CoGeTe in #14 was studied in Boltzmann transport at a constant relaxation time (r2SCAN's bands fitted to HSE06's, with spin-orbit coupling), where its p-type Fermi surface complexity factor N_v*K* (10²¹ cm⁻³, 600 K) equals 5.7.